When the (010) ordered WGe<sub>0.5</sub>Si<sub>1.5</sub> surface in Amm2 (4.6 Å thick film) is calculated with PET-OMAD-S (machine-learned potential), the surface energy σ is 2.1 J m⁻². When the (100) AgCu<sub>2</sub>AuSn<sub>2</sub> surface in I4mm (4.1 Å thick film) is calculated with PBE+D3(BJ) (remark: doubtful: it includes the strain energy of another functional's geometry), the surface energy σ is 1.2 J m⁻². We ran PW91 on the (100) Au<sub>3</sub>CuSn<sub>4</sub> surface in C2/m (11.0 Å thick film) and found that its surface energy σ is 0.9 J m⁻². We ran PBEsol on the (100) PtNiGeSi surface in Pmn2<sub>1</sub> (7.1 Å thick film) and found that its surface energy σ is 1.7 J m⁻². We ran PBE on the (110) β-lithium aluminide surface (11.2 Å thick film) and found that its surface energy σ is 0.7 J m⁻². When the (001) CoPtGeSi surface in P2<sub>1</sub> (11.0 Å thick film) is calculated with revPBE (remark: doubtful: it includes the strain energy of another functional's geometry), the surface energy σ is 0.8 J m⁻². When the (010) ordered NiGe<sub>0.5</sub>Si<sub>0.5</sub> surface in P2<sub>1</sub>/m (5.1 Å thick film) is calculated with PET-OMat-S (machine-learned potential), the surface energy σ is 1.5 J m⁻². We ran PBEsol on the (110) rock salt niobium monocarbide surface (6.3 Å thick film) and found that its surface energy σ is 3.4 J m⁻². In experiments on NbC (Fm-3m), the mean surface energy is 2.35 J/m². When the (001) face-centered cubic cobalt surface (8.8 Å thick film) is calculated with PET-OMat-S (machine-learned potential), the surface energy σ is 2.6 J m⁻². Experimentally, Co (Fm-3m) has a mean surface energy of 1.95 J/m² (solid-vapour, near melting point). We ran revPBE on a (111)-oriented surface of sodium telluride (Na<sub>2</sub>Te) in Fm-3m (12.3 Å thick film) (remark: doubtful: it includes the strain energy of another functional's geometry) and found that its surface energy σ is 0.1 J m⁻². When the (001) surface of RuTe2 in Pa-3 (9.7 Å film) is calculated with PET-OMAD-S (machine-learned potential), the surface energy σ is 1.0 J m⁻². We ran LDA on the (100) Nb<sub>2</sub>W<sub>3</sub>Mo<sub>2</sub> surface in C2/m (14.8 Å thick film) (remark: doubtful: the reference from which the result counts may be unsound) and found that its surface energy σ is 3.5 J m⁻². When the (110) Pt2Mo-type VNi<sub>2</sub> surface (10.2 Å thick film) is calculated with PBEsol, the surface energy σ is 2.6 J m⁻². When the (001) Li<sub>4</sub>RhH<sub>4</sub> surface in I4/m (6.0 Å thick film) is calculated with revPBE (remark: doubtful: it includes the strain energy of another functional's geometry), the surface energy σ is 0.6 J m⁻². We ran rigid-ion Morse (force field) on the (010) ordered Mg<sub>0.8</sub>Zn<sub>0.2</sub>O surface in Immm (6.3 Å thick film) and found that its surface energy σ is 1.1 J m⁻². When the (11-20) CuPt-ordered Ga<sub>0.5</sub>Al<sub>0.5</sub>As surface in R3m (4.1 Å thick film) is calculated with PET-OMAD-S+D3(BJ) (machine-learned potential), the surface energy σ is 0.9 J m⁻². When the (111) alpha-chromium metal surface (4.9 Å thick film) is calculated with ADP (force field), the surface energy σ is 2.5 J m⁻². Experiment gives Cr (Im-3m) a mean surface energy of 2.3 J/m² (at the melting point). When the (001) PtSn<sub>4</sub> surface in Ccce (9.6 Å thick film) is calculated with LDA, the surface energy σ is 0.9 J m⁻². We ran PET-OMat-S (machine-learned potential) on the (110) surface of EuSrO2 in P4/mmm (10.3 Å film) and found that its surface energy σ is 0.3 J m⁻². When the (11-20) Si<sub>3</sub>CGe<sub>2</sub> surface in P3m1 (7.3 Å thick film) is calculated with PBEsol, the surface energy σ is 0.7 J m⁻². When the (100) Li<sub>2</sub>CrF<sub>6</sub> surface in P4<sub>2</sub>/mnm (4.6 Å thick film) is calculated with PET-OMat-S (machine-learned potential), the surface energy σ is 0.8 J m⁻². We ran PBE+D3 on the (11-20) ordered Mg<sub>0.5</sub>Zn<sub>0.5</sub>O surface in P3m1 (6.6 Å thick film) (remark: doubtful: it includes the strain energy of another functional's geometry) and found that its surface energy σ is 1.6 J m⁻². We ran PBEsol on the (100) surface of LaAuSb2 in P4/nmm (6.6 Å film) (remark: doubtful: it includes the strain energy of another functional's geometry) and found that its surface energy σ is 1.0 J m⁻². When a (110)-oriented surface of aluminum nitride (AlN) in F-43m (6.2 Å thick film) is calculated with r2SCAN, the surface energy σ is 2.5 J m⁻². We ran PET-MAD-S 1.6 (machine-learned potential) on the (111) cubic strontium fluoride surface (13.3 Å thick film) and found that its surface energy σ is 0.5 J m⁻². In the lab, the (111) surface of SrF2 (Fm-3m) shows a surface energy of 0.356 J/m² (single crystal, (111) face, cleavage). We ran PBEsol on the (110) Ni<sub>3</sub>In<sub>2</sub>Bi<sub>2</sub> surface in C2/m (7.9 Å thick film) (remark: doubtful: it includes the strain energy of another functional's geometry) and found that its surface energy σ is 1.0 J m⁻². We ran optB88-vdW on a (001)-oriented surface of bismuth(III) oxide (Bi<sub>2</sub>O<sub>3</sub>) in P-42<sub>1</sub>c (11.1 Å thick film) (remark: doubtful: it includes the strain energy of another functional's geometry) and found that its surface energy σ is 0.8 J m⁻². When the (100) surface of FeMoAs2 in Pmn21 (5.0 Å film) is calculated with PET-OMat-S (machine-learned potential), the surface energy σ is 1.1 J m⁻². When the (010) GeSi<sub>2</sub>N<sub>4</sub> surface in P2<sub>1</sub>/m (5.9 Å thick film) is calculated with PBEsol, the surface energy σ is 2.5 J m⁻². When the (100) orthorhombic zinc germanium nitride surface (8.2 Å thick film) is calculated with PET-OMAD-S (machine-learned potential), the surface energy σ is 1.7 J m⁻². We ran PBE on the (110) surface of thortveitite (Sc2Si2O7) in C2/m (10.2 Å film) (remark: doubtful: it includes the strain energy of another functional's geometry) and found that its surface energy σ is 0.8 J m⁻². When the (111) PtAg<sub>3</sub> surface in Pm-3m (6.9 Å thick film) is calculated with PET-OMat-S (machine-learned potential), the surface energy σ is 0.9 J m⁻².